| crystal | space group | functional | hole mass (harmonic mean over directions) [m_e] |
|---|---|---|---|
| gallium niobate (GaNbO4) | Cmcm | TASK | 1.313 |